First-principles data

lone Sc adatom on a suspended h-BN sheet, one layer thick, with one SW defect / RPBE on r2SCAN+rVV10 geometries (remark: not checked against measurements; the highest hop lies on one face, not in the crossing) / E_b for penetration through the sheet, from the most stable site 3.52 eV